LiNd4AuO8 [Cmmm] / r²SCAN / electron effective mass for density of states calculations: 3.2 m0 / effective density of states for electrons at T = 300 K: 1.5e+20 per cm³ / energy separation to the next conduction band: 2.77 eV / effective mass of a hole (m*h): 2.9 m0 / density of states effective mass of holes: 5.3 m0 / effective density of states at the valence band edge at 300 K: 3.1e+20 per cm³
Na3Np3PuS8 [R-3m] / r²SCAN / neptunium 6d density of states at the Fermi energy per eV per neptunium atom: 0.10 / neptunium 5f density of states at the Fermi energy per eV per neptunium atom: 0.85 / plutonium 6d density of states at the Fermi energy per eV per plutonium atom: 0.046 / plutonium 5f density of states at the Fermi energy per eV per plutonium atom: 2.91 / sulfur 3p density of states at the Fermi energy per eV per sulfur atom: 0.13
LaMg4Ge2 [P42/mnm] / r²SCAN / ε′(633 nm): -0.99 / imaginary part of the dielectric function at 633 nm: 22
AgInAl4Te8 [C2] / r²SCAN+rVV10 / energy above the ground-state hull: 0.0 meV atom⁻¹ / cohesive energy Ec: 3.39 eV/atom / calculated density: 5.02 g/cm3 / heat of formation with spin-orbit effects included: -0.469 eV/atom